{"formula": "Ga₃Al₅N₄P₄", "sg": "Pm", "xc": "GAM", "remark": "doubtful", "calculated largest eigenvalue gap in the neighborhood of the Fermi level [eV]": 0.317}
{"formula": "(112̄0)-oriented Mg₂Cd₃S₄Se surface", "sg": "R3m", "case": "4.1 Å film", "xc": "GGA-PBEsol", "ionization potential (IP) [eV]": 6.00}
{"formula": "(101̄0)-oriented CdSn₃Se₄ surface", "sg": "R3̄m", "case": "3.6 Å film", "xc": "HSE", "ionization potential (IP) [eV]": 4.78}
{"formula": "(010)-oriented Cs₂AgCl₇ surface", "sg": "I4/mmm", "case": "3.8 Å film", "xc": "GGA-PBEsol", "calculated minimum direct band gap [eV]": 0.449}
{"formula": "MgCu₂I₄", "sg": "I4̄2m", "xc": "HSE", "calculated bandgap energy [eV]": 3.32}
{"formula": "Au₈Al", "sg": "I4/mmm", "xc": "EAM (force field)", "elastic stiffness constant C44 [GPa]": 38.93, "isotropic Poisson ratio (VRH)": 0.418, "longitudinal wave velocity of the polycrystalline aggregate [km/s]": 3.269, "speed of sound (shear waves, polycrystal) [km/s]": 1.229, "Debye temperature from elastic wave velocities [K]": 161.5}
{"formula": "NiNb2S4Se2", "case": "Sb substituting for S (next to 3 Nb) in a sheet, 1 in 12", "xc": "HSE", "density of electronic states g(E) within roughly 0.4 eV on either side of the Fermi level [states/eV per atom]": 0.177}
{"formula": "L12 TaCo₃", "sg": "Pm3̄m", "case": "Be_Co, 8.33% Be", "xc": "TM", "density of electronic states g(E) within roughly 0.4 eV on either side of the Fermi level [states/eV per atom]": 0.835}
{"formula": "Ag₃In₅", "sg": "Pmm2", "xc": "GGA-PBEsol", "density of electronic states g(E) within roughly 0.4 eV on either side of the Fermi level [states/eV per atom]": 0.379}
{"formula": "(100)-oriented InMnF₃ surface", "sg": "C2/m", "case": "21.6 Å film", "xc": "r2SCAN+rVV10", "remark": "not the ground state; doubtful: it includes the strain energy of another functional's geometry", "surface energy γ [J/m²]": 0.33}
{"formula": "MgY8S4", "sg": "C2/m", "case": "neutral Mg-on-Y antisite (site 1 of 2), 26-atom cell", "xc": "r2SCAN+D3(BJ)", "density of electronic states g(E) within roughly 0.4 eV on either side of the Fermi level [states/eV per atom]": 0.678}
{"formula": "WPd₃", "sg": "Pmmn", "xc": "MS-PBEl", "density of electronic states g(E) within roughly 0.2 eV on either side of the Fermi level [states/eV per atom]": 0.623}
{"formula": "Fe₆AlGe", "sg": "P4/mmm", "case": "Zn_Ge, 1 in 4", "xc": "GGA-PBEsol", "density of electronic states g(E) within roughly 0.4 eV on either side of the Fermi level [states/eV per atom]": 0.684, "DOS spin polarization near E_F [%]": -26.64, "total spin magnetic moment of the cell [μB]": 53.99, "largest single-site spin moment (m_max) [μB]": 2.329}
{"formula": "TaCo₄Cu", "sg": "F4̄3m", "case": "Fe_Cu, 1 in 4", "xc": "PBEsol+DMFT", "maximum dynamically screened moment of a d shell in the paramagnetic state [μB]": 2.616, "maximum equal-time d-shell moment [μB]": 2.816}
{"formula": "Pb3S2Se", "sg": "C2/c", "case": "As substituting for Se, 1 in 6", "xc": "r²SCAN", "cell parameter a [Å]": 7.379, "b [Å]": 12.78, "lattice parameter c [Å]": 7.403, "⟨d⟩ from the doped site to its 6 NNs [Å]": 2.967, "per-atom volume change ΔV/V_0 [%]": -1.069}
{"formula": "(100)-oriented SrMg₂O₃ surface", "sg": "Immm", "case": "8.3 Å film", "xc": "HSE", "E_vac − E_CBM [eV]": 1.90}
{"formula": "MgHfNiCu", "sg": "F4̄3m", "xc": "r²SCAN", "density of electronic states g(E) within roughly 0.2 eV on either side of the Fermi level [states/eV per atom]": 0.651, "mean Fermi speed [10⁵ m/s]": 4.684}
{"formula": "YAgTe₂O₈", "sg": "I4̄", "case": "Se_Te (site 1 of 2), 1 in 8", "xc": "r2SCAN+D3(BJ)-ATM", "substitution energy E_sub [eV]": 0.89}
{"formula": "La₂Y₂Zr₃O₁₂", "sg": "R3̄", "case": "Sc_La, 1 in 4", "xc": "HSE", "cell parameter a [Å]": 5.666, "lattice parameter c [Å]": 26.92, "⟨d⟩ from the doped site to its 6 NNs [Å]": 2.167, "per-atom volume change ΔV/V_0 [%]": -2.449}
{"formula": "(001)-oriented Sc₃Se₂S surface", "sg": "Immm", "case": "22.8 Å film", "xc": "MS-B86bl", "E_vac − E_F [eV]": 2.86}
{"formula": "Y3RuGa3Ge2", "sg": "P-62m", "case": "(10-10) surface, 6.0 Å film", "xc": "WC", "density of electronic states g(E) within roughly 0.2 eV on either side of the Fermi level [states/eV per atom]": 0.656}
{"formula": "MgCd2S3", "sg": "P3m1", "case": "Bi substituting for S (site 1 of 6), 1 in 18", "xc": "revTPSS", "calculated largest eigenvalue gap in the neighborhood of the Fermi level [eV]": 0.889, "calculated energy gap between occupied and unoccupied states [eV]": 0.000}
{"formula": "MgCdZn2O4", "sg": "I-4m2", "xc": "r²SCAN", "calculated minimum direct band gap [eV]": 2.792}
{"formula": "GaAl4As2Sb3", "sg": "Cm", "case": "(010) surface, 6.3 Å film", "xc": "HISS+SOC", "calculated minimum direct band gap [eV]": 0.985}
{"formula": "(100)-oriented CeFe₂P₂ surface", "sg": "I4/mmm", "case": "7.6 Å film", "xc": "HSE", "calculated bandgap energy [eV]": 0.00}
{"formula": "rock-salt ScSe", "sg": "Fm-3m", "case": "Cl substituting for Se, 1 in 16", "xc": "r²SCAN", "density of electronic states g(E) within roughly 0.4 eV on either side of the Fermi level [states/eV per atom]": 0.633}
{"formula": "double perovskite Ba2YSbO6", "sg": "Fm-3m", "case": "Er substituting for Y, 1 in 4", "xc": "r2SCAN+SOC", "total spin magnetic moment of the cell [μB]": 2.951, "largest single-site spin moment (m_max) [μB]": 2.839, "maximum absolute m_orb over all atomic sites [μB]": 2.777}
{"formula": "AlGaSiO₅", "sg": "Cmc2₁", "xc": "BEEF-vdW", "hole effective mass (harmonic mean over directions) [m0]": 2.030}
{"formula": "Mo3RuCo2Si3", "sg": "P3m1", "case": "(11-20) surface, 7.9 Å film", "xc": "r²SCAN", "E_vac − E_F [eV]": 4.42}
{"formula": "Sr2Cu2BiSb", "sg": "C2/m", "xc": "GGA-PBEsol", "volume [Å^3/atom]": 25.9}
{"formula": "(110)-oriented RuCuAl₃ surface", "sg": "I4mm", "case": "8.8 Å film", "xc": "GGA-PBEsol", "E_vac − E_F [eV]": 4.51}
{"formula": "MnRhCoGe", "sg": "F-43m", "xc": "GGA-PBEsol", "bulk modulus B [GPa]": 219}